interstitial H near the interface of amorphous SiO2 on amorphous InGaZnO4, 0.9 Å into the amorphous InGaZnO4 from interface 1, bonded to 1 O at charge +1, bonded to 2 Ga at charge -1 by HISS (remark: one site in one model; a metastable level in HSE06; the same calculation in HSE06 missed its lab check) => defect level (0/-1) above EV of a-InGaZnO4 2.28 eV
missing O atom with S added, near the boundary of amorphous Al2O3 on amorphous InGaZnO4, within non-crystalline Al2O3, 5.1 Å from interface no. 1 by r2SCAN meta-GGA (remark: one site in one model; the same calculation in HSE06 missed its lab check) => defect level (+2/0) above EV of a-InGaZnO4 0.96 eV